Computed values

Within r2SCAN+U, PbMnF4 (C2/c) is found to have a Bader volume averaged over Pb sites of 21.0 Å3, a Bader volume averaged over Mn sites of 10.2 Å3 and a Bader volume averaged over F sites of 14.1 Å3. Within r2SCAN+rVV10, monoclinic KPrGeSe4 (P21) is found to have a Bader volume averaged over K sites of 22.2 Å3, a Bader volume averaged over Pr sites of 20.8 Å3, a Bader volume averaged over Ge sites of 14.7 Å3 and a Bader volume averaged over Se sites of 36.6 Å3. monoclinic Cs2NaVS4 (P21/m) was studied in r2SCAN+rVV10, where its Bader volume averaged over Cs sites equals 38.3 Å3, its Bader volume averaged over Na sites equals 9.4 Å3, its Bader volume averaged over V sites equals 9.7 Å3 and its Bader volume averaged over S sites equals 36.2 Å3. Within r²SCAN, heazlewoodite (nickel subsulfide) is found to have a Bader volume averaged over Ni sites of 10.8 Å3 and a Bader volume averaged over S sites of 16.6 Å3. Within r2SCAN+rVV10, monoclinic Ba3Sn2Bi3 (C2/m) is found to have a Bader volume averaged over Ba sites of 30.0 Å3, a Bader volume averaged over Sn sites of 37.7 Å3 and a Bader volume averaged over Bi sites of 44.8 Å3. Cu2ZnF8 (P21/c) was studied in r²SCAN, where its Bader volume averaged over Cu sites equals 8.6 Å3, its Bader volume averaged over Zn sites equals 8.3 Å3 and its Bader volume averaged over F sites equals 13.3 Å3. Within r2SCAN+U, monoclinic Ce(OH)2F (P21/m) is found to have a Bader volume averaged over Ce sites of 16.6 Å3, a Bader volume averaged over O sites of 14.5 Å3, a Bader volume averaged over H sites of 3.5 Å3 and a Bader volume averaged over F sites of 14.2 Å3. Within r²SCAN, tetragonal YScRh2 (P4/mmm) is found to have a Bader volume averaged over Y sites of 14.3 Å3, a Bader volume averaged over Sc sites of 10.3 Å3 and a Bader volume averaged over Rh sites of 24.1 Å3. Within r²SCAN, cubic MgSc6S8 (Fm-3m) is found to have a Bader volume averaged over Mg sites of 5.4 Å3, a Bader volume averaged over Sc sites of 10.5 Å3 and a Bader volume averaged over S sites of 26.5 Å3. Within r2SCAN+rVV10, triclinic C12H16O3 (P-1) is found to have a Bader volume averaged over C sites of 9.0 Å3, a Bader volume averaged over H sites of 5.9 Å3 and a Bader volume averaged over O sites of 15.9 Å3. Within r²SCAN, tetragonal MgZr3 (P4/mmm) is found to have a Bader volume averaged over Mg sites of 10.5 Å3 and a Bader volume averaged over Zr sites of 27.4 Å3. orthorhombic K2InTe2 (Cmc21) was studied in r2SCAN+rVV10, where its Bader volume averaged over K sites equals 22.9 Å3, its Bader volume averaged over In sites equals 29.9 Å3 and its Bader volume averaged over Te sites equals 54.8 Å3.